Simulation summary

At the HSE06 level, the vacancy-Zn pair (V<sub>N</sub>–Zn<sub>Al</sub>) in AlN (net magnetization 1 μB (q = +1), 0 μB (q = 0)) (remark: such values missed their lab check) shows an energy released on relaxing charge state +1 from the equilibrium geometry of charge state 0 to its own of 1.03 eV, a HR factor, q = +1, starting at the q = 0 geometry of 32, a ħΩ (charge +1, +1/0 configuration coordinate) of 28 meV, an energy released on relaxing charge state 0 from the equilibrium geometry of charge state +1 to its own of 1.18 eV, a HR factor, q = 0, starting at the q = +1 geometry of 30 and a ħΩ (charge 0, +1/0 configuration coordinate) of 34 meV.

At the r²SCAN level, Y diffusion by exchange with a vacancy in Hf (space group P6<sub>3</sub>/mmc) (Hf-site substitutional–vacancy pair, vacancy also on the Hf site) shows a magnetic moment of the yttrium atom in the minimum-energy configuration of 0 Bohr magnetons, a relaxation volume Ω<sub>rel</sub> of the lowest-energy state of -1.3 Å^3 and a minimum Y-Hf distance in the ground state of 3.11 angstrom.

At the HISS level, Co substituting for Al (Co<sub>Al</sub>) in α-Al<sub>2</sub>O<sub>3</sub> (spin state with total moment 0 μB for defect charge 0 and 1 μB for defect charge -1, metastable form of the defect at charge -1) (remark: a lower electronic state was found) shows a mass-weighted lattice relaxation ΔQ between the 0 and -1 charge states of 1.48 amu^½ Å and a largest atomic displacement between the 0 and -1 charge states of 0.14 angstrom.

According to harmonic transition-state theory on optB88-vdW//rev-vdW-DF2, the reaction Ti(N(CH3)2)2Cl2* + H* → Ti(N(CH3)2)Cl2* + HN(CH3)2* on Si/Ti-terminated Ti5Si3(0001) (remark: the same calculation in rev-vdW-DF2 missed its lab check on barriers; the program warned about an electronic state; the barrier may be far too high, as the path may not begin at the reactant's lowest pose) has a log₁₀(k<sub>1</sub>/s⁻¹), forward step, per site with θ = 1 for each adsorbed reactant, T = 200 °C of -8.2, a log₁₀(k<sub>1</sub>/s⁻¹), forward step, per site with θ = 1 for each adsorbed reactant, T = 300 °C of -4.3, a log₁₀(k<sub>1</sub>/s⁻¹), forward step, per site with θ = 1 for each adsorbed reactant, T = 400 °C of -1.6 and a log10 of the reverse rate constant in s⁻¹ at 300 °C, per site at unit coverages of 1.6.

At the ωB97M-V/C-PCM//B3LYP-D4 level, the aqueous cleavage of the Ti-O bond of Ti(OH)3-OTi(OH)3 (a cluster model of TiO2) by NH3 (3 further explicit waters, etchant at 1 mol/L, a path on which the metal first binds the new group) (remark: this method missed its lab check; includes the metal's uptake of water; the metal may hold too few waters; forms with a further bridge, which can be much lower, were left out) shows a ΔG(separated reactants → intermediate) at 25 °C, with the bond still intact and a new ligand other than water on the metal of -1.8 kJ mol⁻¹, a Gibbs free energy of TS2 (Ti–O bond cleavage) relative to the separated reactants at 25 °C of 28.6 kJ mol⁻¹ and a relative Gibbs energy of the post-reaction complex (25 °C, separated reactants as zero) of 27.9 kJ mol⁻¹.

At the collision-limit rate theory on r2SCAN-D4//ωB97X-D3(BJ) level, the gas-phase conversion of GaF<sub>3</sub> to Ga(CH<sub>3</sub>CH<sub>2</sub>O)F<sub>2</sub> via protonolysis by CH<sub>3</sub>CH<sub>2</sub>OH with release of HF (remark: the same calculation in ωB97M-V missed its lab check on rates; no saddle was found, and the real rate may be far lower; the pair may be trapped as a complex) shows a log10 of an upper limit on the rate constant (cm³ molecule⁻¹ s⁻¹) at 100 °C in the high-pressure limit of -12.0, a log10 of an upper limit on the rate constant (cm³ molecule⁻¹ s⁻¹) at 200 °C in the high-pressure limit of -11.6, a log10 of an upper limit on the rate constant (cm³ molecule⁻¹ s⁻¹) at 300 °C in the high-pressure limit of -11.3 and a log10 of an upper limit on the rate constant (cm³ molecule⁻¹ s⁻¹) at 400 °C in the high-pressure limit of -11.1.

At the HSE06 level, Ta substituting for Hf (Ta<sub>Hf</sub>) in ferroelectric orthorhombic HfO<sub>2</sub> (charge -1, spin 1, about C1 symmetry, nucleus: O with 3 Hf at 2.11 to 2.22 Å and 1 Ta at 2.19 Å, 2.19 Å from the atom with the most spin) (remark: the electron may be partly the host's own) shows an a<sub>iso</sub>(¹⁷O) of 0.71 MHz, a ¹⁷O dipolar hyperfine coupling T (A∥ = a<sub>iso</sub> + 2T) of 2.11 MHz, a ¹⁷O NQCC of -1.62 MHz, a η<sub>Q</sub> of 0.63, a Voronoi atomic spin population ρ of 0.073 electrons and a p-projected spin magnetization within the atom's PAW sphere of 0.014 electrons.

At the ωB97X-D3(BJ) level, the transition state of the gas-phase ligand exchange NbCp(CO)4 + AlH3 → NbH(CO)4 + AlH2Cp (step 1 of 2 on the singlet surface) shows an absolute frequency of the imaginary mode of 154 1/cm, a length of the extra niobium-aluminum bond connecting the two reaction partners of 3.01 angstrom, a Mayer bond order (MBO) of the additional Nb–Al bond linking the reactants of 0.18 and a total Hirshfeld charge of the reactant 1 fragment of 0.18 e.

According to r2SCAN+rVV10, the etch step (*Ge)(*Si)(*SiF)GeF + F2(g) → (*Ge)(*SiF)GeF2 + *SiF (F2 breaking the Ge-Si back bond) on Si<sub>0.5</sub>Ge<sub>0.5</sub>(100)-(2×1):F (one F per dimer atom) (Ge centre, starting bond lengths Ge–F 1.75 Å, Ge–Si 2.40 Å, Ge–Si 2.47 Å, Ge–Ge 2.44 Å, 2.40 Å bond cleaved, surface area per cell 1.22 nm²) (remark: one random arrangement of the alloy) has a zero-point term in the energy of reaction, referenced to the separated reactants of 0.06 eV.

According to B3LYP-D4/C-PCM, hydrolytic Si–N scission by the acid H<sub>3</sub>O⁺(aq) in a Si(OH)<sub>3</sub>-NHSiH<sub>3</sub> cluster representing silicon nitride (plus 2 explicit H2O, etchant conc. 1 M, proceeding associatively) (remark: this method missed its lab check; ωB97M-V's Si-N barriers are far below those from measured etch rates) has a free-energy increase ΔG at 25 °C between the two states identified by ωB97M-V as setting the barrier of 45.4 kJ mol⁻¹.

At the TASK level, O_i near the a-HfO<sub>2</sub>/a-Al<sub>2</sub>O<sub>3</sub> interface (distance to interface 1 = 5.5 Å, in a-Al<sub>2</sub>O<sub>3</sub>, local coordination 1 Al + 1 O at q = +1, 3 Al at q = -2) (remark: one site in one model; not converged with the cell's size; the same calculation in HSE06 missed its lab check) shows an effective correlation energy U (negative for negative-U behavior), charge state -1 of 0.35 eV.

According to PBEsol, diffusion of Ta-site W via Ta vacancies in rock-salt TaC (space group Fm-3m) (path: the lowest for long-range travel) (remark: a rival form or path lies close; not checked against measurements) has a lowest principal value of the elastic dipole difference, saddle point minus orientation-averaged ground state (positive = expansive) of -0.3 eV, a second-largest eigenvalue of the migration dipole tensor P<sub>sad</sub> − ⟨P<sub>gs</sub>⟩, ground state averaged over its orientations, positive sign for dilation of 11.0 eV and a maximum eigenvalue of the elastic dipole difference P<sub>saddle</sub> − ⟨P<sub>gs</sub>⟩, with ⟨ ⟩ the average over orientations (positive = expansive) of 35.8 eV.

At the r2SCAN+rVV10 level, the band of the Ga-O stretch of OH bonded to Ga (the lower in wavenumber of 2 such; one mode per cell) at the reacting site after the step O-H* + AlMe3 → O-AlMe2* + CH4 on amorphous InGaZnO<sub>4</sub> surface carrying 6.9 × 10¹⁴ OH/cm² (1.2 nm² surface cell) (remark: such values missed their lab check in r2SCAN+rVV10; one small patch, and a learned potential made the glass; the product may have lower forms) shows a harmonic normal-mode frequency of 620 1/cm.

At the HSE06 level, Co on Si's site in 3C-SiC (space group F-43m) (net spin 0 μB at charge +1 and 1 μB at charge 0) shows a (+1/0) CTL above the VBM of 0.97 eV and a (+1/0) CTL below the CBM of 1.26 eV.

At the PBE0-D3(BJ)/SMD//B3LYP-D4 level, the cleavage of the Si–O bond by aqueous OH⁻ in the Si(OH)<sub>2</sub>F-OSiH<sub>3</sub> cluster model of SiO<sub>2</sub> (plus 6 explicit H2O, etchant conc. 1 M, proceeding associatively) (remark: this method missed its lab check; in ωB97M-V/SMD it lies below a neighboring minimum, so is no barrier from that side) shows a ΔG‡(TS2, H transfer) measured from the separated reactants at 25 °C of 21.1 kJ mol⁻¹ and a Gibbs free energy of TS3 (2 H transfers) relative to the separated reactants at 25 °C of 19.1 kJ mol⁻¹.

At the PBEsol level, scandium grain-boundary diffusion along the CSL Σ5 (310)[001] symmetric tilt boundary in face-centred cubic rhodium (remark: the same calculation in r2SCAN missed its lab check; may depend on the cell's width) shows a Q along [001] (formation + migration) of 2.25 eV, a Q along [1-30] (formation + migration) of 2.53 eV, an activation energy in the easiest direction minus the bulk value of -1.60 eV and a Q<sub>gb</sub> − Q<sub>v</sub> + E<sub>seg</sub> (minimum over directions, E<sub>seg</sub> < 0 for segregation) of -2.48 eV.